Simulation summary

1. gaseous SiCl3Br, name: bromotrichlorosilane: binary-encounter-Bethe (BEB) theory on Hartree-Fock orbitals with an ωB97M-V threshold (remark: not checked against measurements) total electron-impact ionization cross section Q_ion(100 eV) 14.3 Å², total electron-impact ionization cross section Q_ion(200 eV) 11.0 Å², total electron-impact ionization cross section Q_ion(500 eV) 6.28 Å², total electron-impact ionization cross section Q_ion(1000 eV) 3.75 Å²